monoclinic ZrO2 (P21/c), Si on Zr's site, in its lowest form at each charge | r²SCAN (remark: not checked against measurements) | acceptor level (−1/0) above E_v: 3.91 eV | pressure derivative of the (0/-1) level position above the valence-band maximum: 13 meV/GPa | pressure coefficient of E_C − ε(0/-1): -12 meV/GPa
an adatom of Pd on free-standing monolayer PdS2 (pentagonal) | rev-vdW-DF2 (remark: such values missed their lab check) | donor level (0/+1) above E_v: -0.32 eV | donor level (0/+1) below E_c: 1.62 eV | ε(+1/0) vs. vacuum: -6.10 eV | acceptor level (−1/0) above E_v: 1.43 eV | acceptor level (−1/0) below E_c: -0.13 eV | ε(0/-1) vs. vacuum: -4.35 eV
adatom of H on free-standing monolayer WS2 (2H) under 4% biaxial tension | dielectric-dependent range-separated hybrid r²SCAN (remark: a shallow level, mostly set by the cell's size; depends on the cell's size; the same atoms are lower as another defect; such values missed their lab check) | donor level (0/+1) above E_v: 1.14 eV | donor level (0/+1) below E_c: 0.77 eV | ε(+1/0) vs. vacuum: -5.03 eV
substitutional N at the O site in a-InGaZnO with In:Ga:Zn = 3:1:1, at an O site originally bonded to Ga at 1.85 Å, Ga at 1.95 Å, In at 2.16 Å | HSE06 (remark: a learned potential made the glass; not checked against measurements, and a related check on crystals missed; one site in one model) | transition level (−1/+1) above E_v: 2.14 eV
4H-SiC, S substituting for Si, on the quasi-cubic site of Si, net spin 1 μB at charge -1 and 0 μB at charge -2 | r²SCAN (remark: one charge would lose its carrier to a band; this method missed its lab check) | double acceptor level (−2/−1) above E_v: 2.66 eV | double acceptor level (−2/−1) below E_c: -0.05 eV
monoclinic HfO2 (P21/c), N on O's site, on the O site with 4 Hf neighbours at a mean 2.20 Å, net spin 1 μB at charge 0 and 0 μB at charge -1, in a metastable form at charge 0 | HSE06 (remark: one charge is never the lowest (negative U)) | acceptor level (−1/0) above E_v: 1.46 eV | acceptor level (−1/0) below E_c: 4.26 eV
interstitial O in amorphous Ga-Zn-O with an Ga/Zn atomic ratio of 5/1, at a site where it rests at charge 0 as a peroxide ion, with O bonded to Ga at 2.00 Å, Zn at 2.32 Å, and O bonded to Ga at 1.89 Å, Ga at 1.93 Å | r²SCAN (remark: a learned potential made the glass; not checked against measurements, and a related check on crystals missed; one site in one model) | transition level (−2/0) above E_v: 0.71 eV
zinc-blende GaAs (F-43m), S on As's site | r²SCAN with HSE06 band edges + a hydrogenic model with r²SCAN's band mass (remark: spin-orbit coupling matters here, and is left out; this method missed its lab check) | donor level (0/+1) above E_v: 1.35 eV | donor level (0/+1) below E_c: 0.01 eV [experiment: GaAs (F-43m): defect level below the conduction band = 5.87 meV (for S, donor), defect level below the conduction band = 6 meV, or 0.006 eV (for S, donor)]
2H-MoS2 (P63/mmc), Li on Mo's site | r²SCAN+rVV10 with HSE06 band edges (remark: a lower state may be missing) | double acceptor level (−2/−1) above E_v: 0.95 eV | double acceptor level (−2/−1) below E_c: 0.53 eV
cubic CaF2, P substituting for Ca | G0W0@r²SCAN + r²SCAN relaxation energies (remark: the host's gap may be too narrow; not converged with the cell's size; not checked against measurements) | donor level (0/+1) above E_v: 7.27 eV | acceptor level (−1/0) above E_v: 7.67 eV | double acceptor level (−2/−1) above E_v: 8.47 eV
diamond cubic Si (Fd-3m), Nb on Si's site, net spin 0 μB at charge +1 and 1 μB at charge 0 | r²SCAN (remark: this method missed its lab check) | donor level (0/+1) above E_v: 0.21 eV | donor level (0/+1) below E_c: 0.57 eV [experiment: Si (Fd-3m): defect level below the conduction band = 0.62 eV (for Nb, donor, Nb implanted, junction space-charge techniques)]
ordered Hf0.5Zr0.5O2 (P21, #4), Cu interstitial defect, an ordered alloy | G0W0@r²SCAN + r²SCAN relaxation energies (remark: a lower state may be missing; less sure for a partly filled d or f shell; the carriers may be the host's own; the host's gap may be too narrow; not converged with the cell's size; not checked against measurements) | triple donor level (+2/+3) above E_v: 0.62 eV | double donor level (+1/+2) above E_v: 2.21 eV | transition level (−1/+1) above E_v: 4.71 eV
cubic Sc2O3 (Ia-3, #206), Si interstitial defect | r²SCAN with HSE06 band edges (remark: a lower state may be missing; a charge may not be stable; the host's gap may be too narrow) | acceptor level (−1/0) above E_v: 4.78 eV | acceptor level (−1/0) below E_c: 0.91 eV | double acceptor level (−2/−1) above E_v: 4.84 eV | double acceptor level (−2/−1) below E_c: 0.85 eV
wurtzite AlN (P63mc), B on Al's site next to C on N's site, in its lowest form at each charge | r²SCAN (remark: not checked against measurements) | transition level (0/+2) above E_v: 0.50 eV | pressure derivative of the (+2/0) level position above the valence-band maximum: -19 meV/GPa | pressure coefficient of E_C − ε(+2/0): 61 meV/GPa
ZrNCl (β form, freestanding monolayer) with Zr in place of one Cl atom | HSE06 (remark: depends on the cell's size; such values missed their lab check) | double donor level (+1/+2) above E_v: 1.84 eV | double donor level (+1/+2) below E_c: 1.05 eV | ε(+2/+1) vs. vacuum: -5.59 eV
single Ag atom adsorbed on suspended single-layer black phosphorus | r²SCAN+rVV10 + SOC (remark: depends on the cell's size; such values missed their lab check) | acceptor level (−1/0) above E_v: 1.26 eV | acceptor level (−1/0) below E_c: -0.23 eV | ε(0/-1) vs. vacuum: -3.93 eV